O9 Pb3 Sn1 Ti1 Zr1 [Pm] | r2SCAN meta-GGA | energy of mixing ΔE_mix (reference states: Pb3ZrTi2O9 and Pb3ZrSn2O9, both in space group Pm) -0.125 meV per atom